Computed values

Compound; Space group; Method; Result
NiCoMnSe3; P21/m; r2SCAN+rVV10; "second-order elastic constant C11 39.4 GPa; second-order elastic constant C12 17.5 GPa; second-order elastic constant C13 21.3 GPa; second-order elastic constant C22 91.5 GPa; second-order elastic constant C23 16.9 GPa; second-order elastic constant C33 69.8 GPa"
triclinic Ba3N8O8Si8Sr; #1; r2SCAN; "second-order elastic constant C44 40.8 GPa; second-order elastic constant C55 18.1 GPa; second-order elastic constant C66 105 GPa; second-order elastic constant C14 2.2 GPa; second-order elastic constant C15 -14.5 GPa; second-order elastic constant C16 -0.5 GPa"